First-principles data

According to r2SCAN+rVV10, polar orthorhombic (Pca21) Hf0.5Zr0.5O2 with Na on 6.25% of the cation sites and compensating vacancies on 4.69% of the O sites (stress-free, one quasi-random Hf15Zr15Na2O61 cell) has an effective coordination number of sodium of 5.2, a mean bond length of sodium atoms of 2.295 Å, an effective coordination number of hafnium of 6.4, a mean bond length of hafnium atoms of 2.119 Å, an effective coordination number of zirconium of 6.5 and a mean bond length of zirconium atoms of 2.137 Å.